{"compound": "Ga2MnO4(010)", "space_group": "C2/m", "system": "slab thickness = 7.5 Å", "method": "HSE06", "remark": "not the ground state", "magnetic moment per atom [μB per atom]": 0.7}